low-density amorphous InGaZnO4 (4.75 g/cm³), Ga atom (bonded to 4 O at 1.82 to 1.88 Å) (the 3rd highest in coupling of 3 such), defect-free quenched configuration #2 | LAK on r2SCAN geometries (remark: such values missed their lab check; a learned potential made the glass) | ⁷¹Ga quadrupole coupling C_Q (eQV_zz/h) -9.0 MHz
Ga2O3 in the amorphous phase, Ga atom (bonded to 4 O; to 5 O without the defect; 3.61 Å from the defect) at an O vacancy holding one H (charge -1; as H on metal; the missing O was bonded to 3 Ga; nearest metals Ga at 1.1 Å, Ga at 1.6 Å, Ga at 2.5 Å, Ga at 3.1 Å and Ga at 3.4 Å) | HSE06 on r2SCAN geometries (remark: such values missed their lab check; a learned potential made the glass; metals trap two of the electrons, and in HSE06 such forms are almost never as stable as charge +1) | ⁷¹Ga quadrupole coupling C_Q (eQV_zz/h) 11.5 MHz
amorphous In-Ga-Zn-O (In:Ga:Zn = 2:1:1), Ga atom (bonded to 4 O at 1.82 to 1.88 Å), defect-free quenched configuration #4 | HSE06 on r2SCAN geometries (remark: such values missed their lab check; a learned potential made the glass) | ⁷¹Ga quadrupole coupling C_Q (eQV_zz/h) 6.1 MHz
amorphous In-Ga-Zn oxide (In:Ga:Zn = 2:2:1), Ga atom (bonded to 4 O at 1.82 to 1.92 Å), defect-free, quenched sample 7 | HSE06 on r2SCAN geometries (remark: such values missed their lab check; a learned potential made the glass) | ⁷¹Ga quadrupole coupling C_Q (eQV_zz/h) -27.0 MHz